ZnAl2SnSb4 [I-42m]
functional: PBEsol
elastic Debye temperature: 246.2 K

lithium iron titanium oxide (LiFeTi2O6) [R3, no. 146]
functional: HSE06+BSE
remark: not the ground state
binding energy of the lowest direct exciton: 0.632 eV
energy of the lowest bright exciton: 3.821 eV
refractive index at 589 nm with excitons: 2.351

hafnium aluminum carbide (HfAlC2) [P4/mmm, no. 123]
functional: PBEsol
lattice constant a: 3.184 Å
lattice constant c: 4.435 Å
density: 8.473 g/cm³
mean distance to the nearest neighbour: 2.218 Å

CdIn4Sb4S [R3m, no. 160]
functional: PET-OMAD-S (machine-learned potential)
remark: without LO-TO splitting
highest zone-center phonon: 286 cm⁻¹

Mg4STe3 [Cm], +2% biaxial strain in the (001) plane, other dimensions held
functional: rMS-RPBEl
theoretical band gap: 2.33 eV

intermetallic Mo3Ni2 [C2/m, no. 12], with the lattice vectors of Fe3Ni2
functional: AM05
density of states within about 0.2 eV of the Fermi level: 0.400 states/eV per atom

tungsten vanadium carbide (W3V2C5) [P-6m2, no. 187]
functional: r2SCAN
formation energy: -0.22 eV per atom

Be4S3O [P-43m, no. 215], with the lattice vectors of Be4Se3O
functional: r2SCAN
lowest optical phonon at the zone centre (negative if imaginary): 73.97 cm⁻¹
mean electronic relative permittivity: 4.597
long-wavelength refractive index (mean over directions): 2.144
birefringence (extraordinary less ordinary index): 0.000

V2MoCr [Fm-3m], +1.5% uniaxial strain along [110]
functional: PBEsol
density of states within about 0.2 eV of the Fermi level: 0.796 states/eV per atom
mean Fermi velocity: 5.330 10⁵ m/s

InGa3BBi5 [R3m, no. 160]
functional: rMS-RPBEl
formation energy: 0.26 eV per atom

magnesium gold aluminum telluride (Mg2AuAlTe4) [I-42m, no. 121]
functional: PET-OMAD-S (machine-learned potential)
remark: without LO-TO splitting
highest zone-center phonon: 300 cm⁻¹

manganese chromium aluminum boride (MnCr3Al2B4) [Cm, no. 8]
functional: PBEsol
density: 5.608 g/cm³
mean distance to the nearest neighbour: 2.000 Å
lattice constant a: 5.765 Å
lattice constant b: 5.796 Å
lattice constant c: 5.648 Å
β of the conventional cell: 104.8 °

sodium indium titanium fluoride (NaInTiF6) [P312, no. 149]
functional: PBEsol
hole mass (harmonic mean over directions): 1.425 m_e
shear modulus (Hill average): 7.69 GPa
Young's modulus (Hill average): 20.77 GPa
elastic constant C11: 42.80 GPa
elastic constant C12: 28.05 GPa

intermetallic MgTaNi2 [Fm-3m, no. 225]
functional: WC
density of states within about 0.2 eV of the Fermi level: 0.868 states/eV per atom
mean Fermi velocity: 3.182 10⁵ m/s

lead tetrachloride (PbCl4) [I-42m, no. 121], under 4.5 GPa pressure
functional: r²SCAN+D3(BJ)
lowest optical phonon at the zone centre (negative if imaginary): 63.89 cm⁻¹

intermetallic Pt2AgAu5 [I4/mmm, no. 139]
functional: RPA@r²SCAN
formation energy: 0.03 eV per atom